DFT results

formula, symmetry, system, functional, remark, surface energy σ [J m⁻²]
FeGa5(211) surface, I4/mcm, -, r2SCAN, -, 0.90
AlOI (aluminum oxyiodide), Pca21, (120) facet, r2SCAN+rVV10, -, 0.24
BPSi2(213) surface, I-42d, -, r2SCAN, may be polar, 1.86
O6SrTeV(10-10) surface, P312, -, r2SCAN, may be polar, 0.51